compound, symmetry, system, theory, energy relative to the unstrained cell [meV/atom], "mean in-plane stress, positive in tension [GPa]"
zinc blende CdS, -, -3% (001) biaxial strain, Stillinger-Weber (force field), 17.73, -3.968
Hf₂TiC₃, #10, -1.2% (001) biaxial strain, PET-OMat-S (machine-learned potential), 5.250, -6.049